{"compound": "KFeSe2", "space_group": "#15", "system": "neutral v_{Se}, 32-atom host supercell, chemical potentials taken from the elemental phases", "method": "MACE-MPA-0 (machine-learned potential)", "remark": "doubtful: it relaxed to a cell whose proportions differ from the given one's by over 8%", "energy of formation [eV]": 1.6}
{"compound": "TaW3S8", "space_group": "#25", "system": "neutral v_{W} (site 2 of 3), supercell size: 24 atoms", "method": "PBE+D3(BJ)", "average DOS within approximately ±0.4 eV of the Fermi level [states/eV per atom]": 0.543}
{"compound": "CaPbS2", "space_group": "R-3m", "system": "Sc substituting for Ca, 1 in 7", "method": "GGA-PBEsol", "lattice constant a [Å]": 4.030, "cell parameter along the c axis [Å]": 20.40, "mean dopant–neighbour distance over the 6 closest atoms [Å]": 2.614, "change in average atomic volume [%]": -1.275}
{"compound": "Cd3HgTe4", "space_group": "#215", "observed": "Cd0.75Hg0.25Te (alloy, F-43m): optical gap = 1.15 eV (film, electrodeposited as x = 0.72, annealed at 300 C with Hg loss, optical absorption)", "method": "PBE0", "computed electronic band gap [eV]": 1.6}
{"compound": "HfTiN2", "space_group": "#164", "method": "GGA-PBEsol", "average DOS within approximately ±0.4 eV of the Fermi level [states/eV per atom]": 0.418}
{"compound": "AgCu5Sn2", "space_group": "#25", "method": "DFT-LDA", "remark": "doubtful: it includes the strain energy of another functional's geometry", "heat of formation [eV atom⁻¹]": 0.0}
{"compound": "Nb2AsP", "space_group": "#44", "method": "optB88-vdW", "average DOS within approximately ±0.2 eV of the Fermi level [states/eV per atom]": 0.173}
{"compound": "TiSSe", "space_group": "#164", "system": "two-dimensional (2D) nanosheet, 2L", "method": "DFT-LDA", "electron affinity [eV]": 6.2}